Calculated properties

the Li₄SrN₂(1 1 0) surface in I4₁/amd, no. 141 (6.7 Å thick film) was studied in DFT (PBEsol), where its WF equals 3.1 eV. the HfTiB₂(1 0 0) surface in Pmn2₁, no. 31 (6.2 Å thick film) was studied in DFT (PBEsol), where its E_surf equals 3.2 J m-2. the In₅P₃Sb₂(1 0 0) surface in Imm2, no. 44 (6.5 Å thick film) was studied in r²SCAN+D3(BJ) (remark: doubtful: it includes the strain energy of another functional's geometry), where its E_surf equals 0.7 J m-2. Within r2SCAN meta-GGA, a C_N center in α-LiH₂N in I4̄, no. 82 (C doping level: 25%) is found to have a calculated widest DOS gap near the Fermi level E_F of 2.114 eV and a calculated occupied-unoccupied gap of 2.114 eV.